compound; case; method; remark; result
an N vacancy near the interface of SiO2 on GaN(1-100); 0.5 Å into the GaN from interface 1; TASK; "one site in one model; a metastable level in HSE06; includes a wider rearrangement of the stack; the same calculation in HSE06 missed its lab check"; E(+2/+1) − EV, with EV of GaN 0.94 eV
S on N's site with added H near the interface of Si3N4 on the polar faces of GaN; 3.9 Å deep in GaN, interface 1, Ga-face (0001) GaN/Si3N4; HISS; "one site in one model; the same calculation in HSE06 missed its lab check"; E(+2/0) − EV, with EV of GaN 3.12 eV
Fe_Ga centre near the interface of Al2O3-capped GaN(0001); 3.4 Å deep in GaN, interface 1, Ga-face (0001) GaN/Al2O3; TASK; "one site in one model; one charge is only metastable"; E(+1/0) − EV, with EV of GaN -0.20 eV